Computed values

bare Cu(111), Br atom (bonded to Hf, and to Cu of the surface; one of 2 alike) of intact adsorbed HfBr4, coverage 1.14 per nm² | RPBE ΔSCF on r2SCAN+rVV10 geometries (remark: its lab check passed, but had no case like this) | EB(Br 3d5/2) (EF = 0, calibrated to one experimental line) 69.06 eV
pristine ruthenium (0001) substrate, Br atom (bonded to Hf, and to Ru of the surface; one of 2 alike) of intact adsorbed HfBr4, coverage 0.99 × 10¹⁴ cm⁻² | RPBE ΔSCF on r2SCAN+rVV10 geometries (remark: its lab check passed, but had no case like this) | EB(Br 3d5/2) (EF = 0, calibrated to one experimental line) 69.31 eV